First-principles data

formula; symmetry; method; result
monoclinic NbSe2Cl2; C2/m; r2SCAN+rVV10; "ρ_calc 4.57 g/cm3; decomposition energy (negative if stable) -8 meV/atom; cohesive energy of the solid 4.12 eV per atom"
tetragonal W2ThSi2C; P4/mmm; r2SCAN meta-GGA; "ρ_calc 11.55 g/cm3; decomposition energy (negative if stable) -39 meV/atom; cohesive energy of the solid 6.91 eV per atom; density of states at the Fermi level 0.40 per eV per atom"